Simulation summary

- Cu8Ni [I4/mmm], (001) surface plane, film 7.1 angstroms in thickness: PET-OMat-S (machine-learned potential) surface formation energy 1.70 J/m²
- MnNaRb2H6 [P-3m1], (11-20) surface plane, film 8.9 angstroms in thickness: rev-vdW-DF2 total magnetic moment per atom 0.20 Bohr magnetons per atom